Calculated properties

| formula | symmetry | system | theory | remark | surface energy [J/m2] | observed |
|---|---|---|---|---|---|---|
| Au | Fm-3m | (001) surface, 10.4 Å film | PBE | - | 0.89 | Au (Fm-3m): mean surface energy = 1.41 J/m² (near melting point) |
| niobium arsenide NbAs | I41md | (1 1 0) face, 6.1 Å thick film | PBE | doubtful: it includes the strain energy of another functional's geometry | 1.81 | - |
| orthorhombic Co2P(0 0 1) | - | 13.1 Å thick film | PBE+rVV10L | doubtful: it includes the strain energy of another functional's geometry | 2.36 | - |
| potassium thallium iodide KTlI2 | P4/mmm | (1 1 0) face, 12.2 Å thick film | PBE | - | 0.10 | - |
| strontium hafnium ruthenium germanide SrHfRu2Ge2 | Pmn21 | (1 0 0) face, 4.4 Å thick film | PBE | - | 0.96 | - |
| rutile VO2 | P42/mnm | (100) surface, 6.8 Å film | revPBE | doubtful: it includes the strain energy of another functional's geometry | 0.50 | - |
| Cd2AsCl(11-20) | R3m | 6.6 Å thick film | PBEsol | - | 0.19 | - |
| ordered AlP0.4As0.6(11-20) | R3m | 4.0 Å thick film | PBE | - | 0.61 | - |
| magnesium hafnium titanium oxide MgHfTiO5 | C2/m | (0 0 1) face, 10.1 Å thick film | SevenNet-l3i5+D3(BJ) (machine-learned potential) | - | 1.84 | - |
| TiIrSi2 | Pmc21 | (010) surface, 9.3 Å film | PBE | - | 1.63 | - |
| platinum palladium selenide PtPdSe4 | P21/c | (0 1 0) face, 11.8 Å thick film | PBEsol | - | 0.64 | - |
| IrCoAl2 | P4/mmm | (110) surface, 6.2 Å film | MACE-MPA-0 (machine-learned potential) | - | 2.03 | - |
| cesium manganese phosphide CsMn2P2 | I4/mmm | (1 0 1) face, 3.7 Å thick film | PBE | - | 0.79 | - |
| CaF2-type CoSi2(1 1 1) | - | 15.3 Å thick film | r2SCAN | doubtful: it includes the strain energy of another functional's geometry | 1.64 | - |
| Pt-Ga compound Pt2Ga3 | P-3m1 | (0001) face, 10.4 Å thick film | PBE | doubtful: it includes the strain energy of another functional's geometry | 0.95 | - |
| Ca2PtZn | Amm2 | (010) surface, 6.3 Å film | PET-OMat-S (machine-learned potential) | - | 0.67 | - |
| C54 TiSi2(0 1 0) | Fddd | 10.2 Å thick film | CHGNet 0.3.0 (machine-learned potential) | - | 1.11 | - |
| C14 ZrAl2(10-10) | P63/mmc | 9.1 Å thick film | PET-OMAD-S (machine-learned potential) | - | 1.75 | - |
| 2H-AlP(10-10) | - | 16.8 Å thick film | CHGNet 0.3.0+D3(BJ) (machine-learned potential) | - | 0.74 | - |
| L12 ScIr3(1 1 1) | - | 6.7 Å thick film | PET-MAD-S 1.6 (machine-learned potential) | - | 2.35 | - |
| B2 ScAl(1 1 0) | Pm-3m | 7.1 Å thick film | PBEsol | - | 1.53 | - |
| Ti2HfCN2(0 1 0) | Imm2 | 6.5 Å thick film | r2SCAN | - | 1.66 | - |
| A-type Y2O3 | P-3m1 | (0001) surface, 17.3 Å film | BLYP | - | 0.64 | Y2O3 (cubic, Ia-3): mean surface energy = 1.66 J/m² (surface enthalpy) |
| ordered Sn0.5Ge0.5O2(0 1 0) | Cmmm | 10.0 Å thick film | MACE-MPA-0 (machine-learned potential) | - | 1.09 | - |